An As_Hf center in monoclinic HfO₂ (spin state with total moment 1 μB for defect charge -2 and 0 μB for defect charge -3) was studied in HISS (remark: one charge is never the lowest (negative U); the same atoms are lower as another defect; such values missed their lab check), where its reorganization energy in charge state -2, from the optimized geometry of charge state -3 equals 1.36 eV, its electron–phonon coupling strength (Huang–Rhys factor) in charge state -2, from the geometry of charge state -3 equals 45, its effective phonon frequency ħΩ for charge state -2 in the -2/-3 configuration coordinate diagram equals 26 meV, its reorganization energy in charge state -3, from the optimized geometry of charge state -2 equals 1.34 eV, its electron–phonon coupling strength (Huang–Rhys factor) in charge state -3, from the geometry of charge state -2 equals 40 and its effective phonon frequency ħΩ for charge state -3 in the -2/-3 configuration coordinate diagram equals 29 meV.
Within DD-r2SCAN, a Taᵢ center in 4H-SiC (spin state with total moment 1 μB for defect charge 0 and 0 μB for defect charge -1) (remark: such values missed their lab check) is found to have a reorganization energy in charge state 0, from the optimized geometry of charge state -1 of 0.42 eV, an electron–phonon coupling strength (Huang–Rhys factor) in charge state 0, from the geometry of charge state -1 of 7.6, an effective phonon frequency ħΩ for charge state 0 in the 0/-1 configuration coordinate diagram of 49 meV, a reorganization energy in charge state -1, from the optimized geometry of charge state 0 of 0.38 eV, an electron–phonon coupling strength (Huang–Rhys factor) in charge state -1, from the geometry of charge state 0 of 6.5 and an effective phonon frequency ħΩ for charge state -1 in the 0/-1 configuration coordinate diagram of 51 meV.